DFT results

| Crystal | Symmetry | System | Functional | Result |
|---|---|---|---|---|
| Cl6KV | #216 | -1% uniaxial strain along [111] | SevenNet-0 (machine-learned potential) | E(ε) − E(0) 0.085 meV/atom; stress along the uniaxial loading direction (positive for tension) -0.087 GPa |
| HfNTa2 | #129 | - | AM05 | density of states within about 0.2 eV of the Fermi energy 0.642 states/eV per atom |